| Crystal | Space group | Case | Theory | Remark | Result |
|---|---|---|---|---|---|
| Ti₂WZr₂C₅ | R-3m | substitutional P impurity at the C site (P_C) (next to 6 Ti), substitution level 1/20 | HSE06 | - | substitutional energy 0.39 eV |
| (110) Zn₅ZrMg₄ surface | P4/mmm | 9.1 Å thick film | r²SCAN | - | DOS within ~0.2 eV of EF 0.432 states/eV per atom |
| CdZnTe2 | P-4m2 | Mn substituting for Zn, 1 in 8 | r²SCAN | - | total spin magnetic moment of the cell 5 μB; largest local spin magnetic moment μ_spin 4.509 μB |
| Hf₂Se₃ | R-3 | substitutional S impurity at the Se site (S_Se), x_S = 16.7% | r²SCAN | - | cell parameter a 6.419 Å; lattice constant c 18.77 Å; average distance from the dopant site to its 4 nearest neighbors 2.571 Å; relative change in mean atomic volume -1.984 % |
| Bi₃Zn₄Sr₄AsF₄ | I4mm | - | r²SCAN | - | energy of mixing ΔE_mix (reference states: SrZnBiF and SrZnAsF, both in space group P4/nmm) 11.29 meV per atom |
| (010) AlIn₃N₂As₂ surface | Cm | 5.5 Å thick film | HSE06 | doubtful: it includes the strain energy of another functional's geometry | surface energy 0.52 J/m^2 |
| (111) cubic titanium trialuminide surface | - | 11.4 Å thick film | PBEsol | - | surface energy 1.14 J/m^2 |
| Ge₅Si₇ | P-4m2 | neutral Ge self-interstitial (Geᵢ), 48-atom simulation cell | GFN1-xTB (tight binding) | - | calculated HOMO-LUMO gap 0.000 eV |
| EuLiPSe₄ | Ama2 | substitutional As impurity at the P site (As_P), x_As = 25% | PBEsol | - | cell parameter a 9.671 Å; b lattice parameter 9.731 Å; lattice constant c 7.248 Å; relative change in mean atomic volume 0.765 % |
| InFe₂Hf₃ | P4/mmm | neutral Hf self-interstitial (Hfᵢ), 24-atom simulation cell | PBEsol | - | largest atomic shift in the host crystal 0.742 Å |
| Fe₃Zr₂Si | P6₃/mmc | - | PBEsol | - | average volume per atom 13.9 Å^3/atom |
| HgSnS₂ | P-3m1 | - | PET-OMAD-S (machine-learned potential) | - | enthalpy of formation -0.28 eV atom⁻¹ |
| ZrNi5Al4 | P4/mmm | - | EAM (force field) | - | average volume per atom 13.9 Å^3/atom |
| Li₈N₂Te | I4₁md | - | r²SCAN | - | calculated largest energy gap near the Fermi level 2.974 eV; calculated HOMO-LUMO gap 2.974 eV |
| chalcopyrite silver indium telluride | - | substitutional Mo impurity at the Ag site (Mo_Ag), x_Mo = 10% | HSE06 | doubtful: the run may have ended in a false, metastable or unconverged electronic or spin state | total spin magnetic moment of the cell 1 μB; largest local spin magnetic moment μ_spin 0.029 μB |
| Hg₃AsS₄Cl | P6₃mc | substitutional O impurity at the Cl site (O_Cl), substitution level 1/4 | optB88-vdW | - | total spin magnetic moment of the cell 1 μB; largest local spin magnetic moment μ_spin 0.137 μB |